Task: estimate the r2SCAN result for TiVSi in P4/nmm.
Answer: ρ 4.877 g cm⁻³, average nearest-neighbour interatomic distance 2.539 Å, unit-cell edge length a 3.529 Å, cell length c 6.939 Å and average nearest-neighbor distance at the 5-coordinate Ti site 2.594 Å

Task: estimate the HSE06 result for Sr3Al3Ge2NbO14 in P321 (on the lattice of Sr3Ga3Ge2NbO14).
Answer: calculated minimum direct energy gap 5.545 eV

Q: What does SevenNet-l3i5 (machine-learned potential) give for GaSc3N3As in P3m1 (on the lattice of GaIn3N3As)?
A: The stiffness matrix element C44 is 24.51 GPa and the ν (Hill average) is 0.372.

Q: What does HSE06 give for Zr3AlN in Cmcm (+1% uniaxial strain along [010])?
A: The calculated electronic band gap is 0.0 eV.

Q: What does MS0 give for In4Al3Sb2As5 in R3m?
A: The calculated electronic band gap is 0.0 eV.

Q: What does PBEsol+SOC give for TiCo2P2 in I4/mmm?
A: The calculated electronic band gap is 0.0 eV.

Q: What does SevenNet-l3i5 (machine-learned potential) give for Rh3PtCu3 in R3m?
A: The incompressibility is 213 GPa.

Task: estimate the BEEF-vdW result for Pt2PbGa2 in P63/mmc.
Answer: formation energy per atom -0.4 eV/atom

Task: estimate the PBEsol result for In5N2Sb3 in Imm2.
Answer: formation energy per atom 0.1 eV/atom

Q: What does CAM-B3LYP give for AsNi2GaO6 in R3?
A: The mean atomic volume is 10 Å3/atom.

Task: estimate the r2SCAN result for Fe4Sb4Se3S in P1 (at 20 GPa) (remark: doubtful).
Answer: electron effective mass 1.56 m_e

Q: What does HSE06 give for NiAlCl6 in C2/m (+3% biaxial strain in the (100) plane)?
A: The magnetic moment per atom is 0.1 Bohr magnetons per atom.

Q: What does TASK give for NaSrRhF6 in P312 (+0.8% biaxial strain in the (0001) plane) (remark: doubtful)?
A: The electron effective mass is 6.40 m_e.

Task: estimate the PBEsol result for CsUCuSe3 in Cmcm (+1.5% biaxial strain in the (100) plane).
Answer: longest U–X distance (X = first-shell neighbor) 2.813 Å and (100) out-of-plane strain -0.495 %

Task: estimate the SCAN+rVV10 result for Cr3Al4 in I4/mmm (-1.6% biaxial strain in the (001) plane).
Answer: magnetic moment per atom 0.3 Bohr magnetons per atom

Q: What does r²SCAN+rVV10 give for Sr2Pb4O4BrCl3 in P1 (-3% biaxial strain in the (001) plane)?
A: The unit-cell edge length a is 6.738 Å, the b-axis lattice constant is 6.804 Å, the cell length c is 7.933 Å, the ρ is 6.384 g cm⁻³, the average nearest-neighbour interatomic distance is 2.461 Å and the minimum distance from Cl to its nearest neighbors is 2.841 Å.